Q: What does r²SCAN give for a defect pair of a Sr-for-Hf substitution and an Y-for-Hf substitution in m-HfO2 (remark: the host may rearrange around Sr_Hf–Y_Hf(-1))?
A: The metastable (2−/1−) level relative to the valence band maximum is 1.07 eV.